First-principles data

## A-type lanthanum(III) oxide, Al_La–Ge_La center, charge 0, spin 1/2, about C1 symmetry, nucleus: O with 5 La at 2.43 to 2.80 Å, 3.11 Å from the atom with the most spin, mean of 2 alike
DD-PBE0 on HSE06 geometries results
remark: this charge is never the stable one
isotropic ¹⁷O hyperfine coupling a: -12.0 MHz
axial ¹⁷O hyperfine coupling b (A∥ = a + 2b): -4.87 MHz
quadrupole coupling eQVzz/h of ¹⁷O: 1.09 MHz
net spin on the atom (in its Voronoi cell): 0.036 electrons

## beta-gallia, Mg_Ga–Mg_Ga center, charge 0, spin 1, on the Ga site with 4 O at a mean 1.84 Å and the Ga site with 6 O at a mean 2.00 Å, about C1 symmetry, nucleus: O with 3 Ga at 1.87 to 2.02 Å, 3.96 Å from the atom with the most spin
HSE06 hybrid DFT results
isotropic ¹⁷O hyperfine coupling a: -27.3 MHz
axial ¹⁷O hyperfine coupling b (A∥ = a + 2b): -21.0 MHz
quadrupole coupling eQVzz/h of ¹⁷O: 0.94 MHz
field-gradient asymmetry η: 0.05
net spin on the atom (in its Voronoi cell): 0.247 electrons
net s spin on the atom (in its PAW sphere): 0.008 electrons

## cubic yttrium(III) oxide, Hf_Y–Hᵢ center, charge +1, spin 1/2, on the Y site with 6 O at a mean 2.28 Å, about C1 symmetry, nucleus: O with 4 Y at 2.24 to 2.32 Å and 1 H at 2.55 Å, 2.55 Å from the atom with the most spin
r²SCAN on HSE06 geometries results
remark: this charge is never the stable one; in a test radical the isotropic part was over 25% off the all-electron value
isotropic ¹⁷O hyperfine coupling a: -13.4 MHz
axial ¹⁷O hyperfine coupling b (A∥ = a + 2b): -8.15 MHz

## zircon-type ZrSiO₄, La_Zr–Hᵢ center, charge +2, spin 1, about C1 symmetry, nucleus: O with 1 Si at 1.64 Å and 2 Zr at 2.15 to 2.79 Å, with the most spin
r²SCAN on HSE06 geometries results
remark: the defect's images may have set the spin's place; in a test radical the isotropic part was over 25% off the all-electron value
isotropic ¹⁷O hyperfine coupling a: -33.0 MHz
axial ¹⁷O hyperfine coupling b (A∥ = a + 2b): -42.7 MHz

## theta-aluminium oxide, Mg_Al–Si_Al center, charge +1, spin 1/2, on the Al site with 4 O at a mean 1.77 Å and the Al site with 6 O at a mean 1.93 Å, about C1 symmetry, nucleus: O with 3 Al at 1.76 to 1.89 Å, 2.96 Å from the atom with the most spin
HSE06 hybrid DFT results
remark: HSE06, which gave the structure, may spread the hole too far
isotropic ¹⁷O hyperfine coupling a: -5.37 MHz
axial ¹⁷O hyperfine coupling b (A∥ = a + 2b): -6.11 MHz
quadrupole coupling eQVzz/h of ¹⁷O: 2.46 MHz
field-gradient asymmetry η: 0.26
net spin on the atom (in its Voronoi cell): 0.033 electrons
net s spin on the atom (in its PAW sphere): 0.001 electrons

## monoclinic hafnium dioxide, F_O–In_Hf center, charge -1, spin 1/2, on the O site with 3 Hf at a mean 2.08 Å, about C1 symmetry, nucleus: O with 3 Hf at 2.07 to 2.19 Å and 1 In at 2.41 Å, 2.41 Å from the atom with the most spin
PBEsol on HSE06 geometries results
remark: this charge is never the stable one
isotropic ¹⁷O hyperfine coupling a: -64.2 MHz
axial ¹⁷O hyperfine coupling b (A∥ = a + 2b): -3.11 MHz
quadrupole coupling eQVzz/h of ¹⁷O: -1.19 MHz
net spin on the atom (in its Voronoi cell): 0.049 electrons

## α-quartz silicon dioxide, Pb_Si, charge -1, spin 1/2, about C1 symmetry, nucleus: O with 1 Si at 1.58 Å and 1 Pb at 2.10 Å, 2.1 Å from the atom with the most spin
PBEsol on HSE06 geometries results
isotropic ¹⁷O hyperfine coupling a: -63.9 MHz
axial ¹⁷O hyperfine coupling b (A∥ = a + 2b): -17.3 MHz
quadrupole coupling eQVzz/h of ¹⁷O: -3.95 MHz
net spin on the atom (in its Voronoi cell): 0.108 electrons

## rutile titania in P4₂/mnm, Ni_Ti, charge +1, spin 1/2, about C1 symmetry, nucleus: O with 1 Ni at 1.85 Å and 2 Ti at 2.19 to 2.24 Å, with the most spin
DD-PBE0 on HSE06 geometries results
remark: this charge is never the stable one; the ground state is unsure
isotropic ¹⁷O hyperfine coupling a: -41.8 MHz
axial ¹⁷O hyperfine coupling b (A∥ = a + 2b): -121 MHz
quadrupole coupling eQVzz/h of ¹⁷O: -10.3 MHz
net spin on the atom (in its Voronoi cell): 0.827 electrons